formula, system, theory, remark, result
perovskite SrTiO3 with 1 La and 1 Li both substituting for Sr per 4 formula units, "lowest arrangement found, stress-free, space group Cm, pseudocubic axes a ≤ b ≤ c, single domain at 0 K and fixed strain", r2SCAN+rVV10 with PBEsol's Born charges and ε∞, "this method missed its lab check; the cell is polar, so this may be a frozen ferroelectric's response; omits the quantum motion that keeps real SrTiO3 non-polar", Tr(ε_static)/3 57.1; static dielectric constant along a 80.2; static permittivity in the b direction 53.4; c-axis static dielectric constant 37.6
perovskite-phase BaZrO3, "(110) film at -2% biaxial strain, space group Imma, pseudocubic axes a ≤ b, single domain at 0 K and fixed strain", PBEsol, not checked against measurements, Tr(ε_static)/3 44.2; static out-of-plane permittivity 46.1; static dielectric constant along a 47.7; static permittivity in the b direction 48.0; c-axis static dielectric constant 36.9
perovskite (CaTiO3)_8 containing 3 Ca-site La and 3 Ti-site Al, "one quasi-random cell, stress-free, space group P1, pseudocubic axes a ≤ b ≤ c, single domain at 0 K and fixed strain", LDA, "the same calculation in r2SCAN+rVV10 missed its lab check; the perovskite cell's tilts and polarity may come from its cation order; the cell is polar, so this may be a frozen ferroelectric's response; r2SCAN+rVV10 overestimates undoped CaTiO3's permittivity", Tr(ε_static)/3 57.9; static dielectric constant along a 60.7; static permittivity in the b direction 72.6; c-axis static dielectric constant 40.3
P21/c monoclinic phase of ZrO2 with Al dopants at 6.25% of cation sites and charge-neutralizing O vacancies at 1.56% of sites, "clamped to the polar phase's (001) plane at +1% biaxial strain, in its own lowest orientation, one quasi-random Zr30Al2O63 cell", r2SCAN+rVV10, not checked against measurements, "average clamped static dielectric constant 18.8; low-frequency clamped dielectric constant normal to the film, long and twofold axes in-plane 21.6; direction-averaged optical permittivity 4.74; smallest principal static relative permittivity, strain-clamped 15.8; intermediate principal value of the clamped static dielectric tensor 18.8; maximum principal value of the clamped static dielectric tensor (constant strain) 21.8"